First-principles data

## NbTi2C (No. 12)
DFT-r2SCAN results
stiffness coefficient c46: 0.3 GPa

## Cu5Ni4 (No. 139)
DFT-r2SCAN results
nickel 3d density of states at the Fermi energy per eV per nickel atom: 1.40
copper 3d density of states at the Fermi energy per eV per copper atom: 0.17

## V2EuPoO8 (No. 119)
DFT-r2SCAN results
net magnetization: 0.49 T

## BiLa4PS2 (No. 10)
r²SCAN+rVV10 results
rigidity modulus: 41.1 GPa
Young modulus: 104 GPa
Poisson ratio: 0.26
mass per unit volume: 6.25 g/cm3
bulk modulus of elasticity: 73.2 GPa
universal anisotropy index A^U: 1.4

## AgYSi2 (No. 63)
DFT-r2SCAN results
B0: 101 GPa

## CuPt3Sr2Sb4 (No. 115)
DFT-r2SCAN results
ΔEf: -0.78 eV/atom

## C20H36NiS8 (P-1)
r²SCAN+rVV10 results
calculated band gap: 0.53 eV

## GaZn2Mg2Ca5 (No. 127)
DFT-r2SCAN results
volume per atom: 28.4 Å^3/atom